Computed values

Within PBEsol+D3, zinc-blende GaP (F-43m) (+2.4% biaxial strain in the (001) plane, other dimensions held) is found to have an electron effective mass of 0.08 m_0. As measured, GaP (F-43m) has an electron mass of 0.25 m_e (n-type, cyclotron mass, B along [100], pulsed-field cyclotron resonance).
PbSi7C8 (Pm, #6) was studied in PBEsol (remark: without LO-TO splitting), where its highest optical phonon frequency at Γ equals 928 cm-1.
Within r2SCAN, Zn3HgCd2S6 (P3m1, #156) (constrained to the Mg2HgZn3S6 lattice) is found to have a nearest-neighbor distance averaged over all atoms of 2.367 Å and an average of the 4 shortest interatomic distances from the Cd site of 2.479 Å.
SnNiCuPd (Pmn21, #31) was studied in PBE, where its formation enthalpy equals -0.21 eV atom⁻¹.
Within PBE+D2, Sn6S (P-31c) (remark: doubtful) is found to have a density of states N(E) averaged over approximately E_F ± 0.4 eV of 0.498 states/eV per atom.
Within LDA, CaBAs (C2/m, #12) (-3.6% (001) biaxial strain) is found to have a density of states N(E) averaged over approximately E_F ± 0.2 eV of 0.659 states/eV per atom.
SnSiGe2O8 (C2/c, #15) was studied in MACE-MPA-0 (machine-learned potential), where its formation enthalpy equals -1.98 eV atom⁻¹.
Within PBE, hexagonal GeSb2Te4 ([11-20], [1-100] shear strain component = +3.6%) is found to have a strain-induced change in total energy of 2.065 meV per atom and a τ of 0.554 GPa.
Within r2SCAN, GeSi11 (Pmm2) (+3% uniaxial strain along [010]) is found to have an atomic volume of 20.8 A^3/atom.
Pt3Co3Mn2 (P-4m2, #115) was studied in PBE, where its calculated density equals 13.62 g/cc, its nearest-neighbor distance averaged over all atoms equals 2.602 Å, its a equals 3.768 Å, its c lattice constant equals 7.486 Å and its average of the 12 shortest interatomic distances from the Pt site equals 2.675 Å.
Within PBEsol, Pb2Ge2Se2TeS (P4/mmm, #123) is found to have a formation enthalpy of -0.24 eV atom⁻¹.
alpha-HFeO2 (+1% (010) biaxial strain) was studied in SevenNet-0 (machine-learned potential), where its strain-induced change in total energy equals 1.220 meV per atom and its mean in-plane stress (negative in compression) equals 2.149 GPa.
Within PBEsol, SnHfO4 (Cmmm, #65) (at 7.5 GPa) is found to have a first-shell Hf bond distance (max.) of 2.052 Å and a volume strain ε_V of -3.307 %.
Within PBE+D3(BJ), zincblende CdSe (F-43m, #216) is found to have a computed band gap of 0.58 eV. When it is measured, the band gap is 1.7 eV (zincblende, 300 K).
Within HSE06, Ga2InAs3 (Imm2, #44) (at 1.5 GPa) is found to have a computed smallest direct gap of 1.105 eV.
AlLiBr4 (Cmmm, #65) was studied in PBE+D3(BJ), where its formation enthalpy equals -1.41 eV atom⁻¹.
VZrN2 (Pmmn, #59) was studied in PET-OMat-S (machine-learned potential), where its atomic volume equals 10.4 A^3/atom.
In3ScO6 (R3, #146) (uniaxial strain ∥ [11-20]: -2%) was studied in MACE-MPA-0 (machine-learned potential), where its atomic volume equals 12.9 A^3/atom.
Within GFN1-xTB (tight binding), SiC (P-6m2, #187) (uniaxial strain ∥ [1-100]: +2%) is found to have a strain-induced change in total energy of 6.763 meV per atom and an applied uniaxial stress (σ > 0 for tension) of 6.864 GPa.
Within r2SCAN, a sheet of NbS2 is found to have a workfunction of 6.23 eV.
GaAuS2 (P3m1, #156) was studied in PBE+D3(BJ), where its min. optical phonon freq. at Γ (imag. as negative) equals 17.80 cm-1.
Within PBEsol, ordered Mg0.75Zn0.25O (P4/mmm, #123) is found to have a min. optical phonon freq. at Γ (imag. as negative) of 146.2 cm-1.
Within PET-MAD-S 1.6 (machine-learned potential), Nb2TaZrN4 (P-6m2, #187) is found to have a formation enthalpy of -1.48 eV atom⁻¹.
TaTi3ZrN5 (I4mm, #107) was studied in PBE, where its density of states N(E) averaged over approximately E_F ± 0.2 eV equals 0.404 states/eV per atom.